Simulation summary

formula, symmetry, theory, remark, net magnetic moment [μB/atom]
Ag3Mg2AsO6, "P63/mcm, No. 193", r2SCAN meta-GGA, -, 0.0
SnVO4, "Cmmm, No. 65", HSE06 hybrid DFT, the magnetic order is undecided, 0.2
Ba4SrH4(CN2)3, "R-3m, No. 166", HSEsol, -, 0.0
V4Si4As3Te, P4mm, r2SCAN meta-GGA, -, 0.0
IrGa2, "Fm-3m, No. 225", r2SCAN meta-GGA, -, 0.0
BaHf4N6, "Cmmm, No. 65", r2SCAN meta-GGA, -, 0.0
Ca3Sn2O7, Pnma, r2SCAN meta-GGA, -, 0.0
Nb9C6Sb2, "P-31m, No. 162", r2SCAN meta-GGA, -, 0.0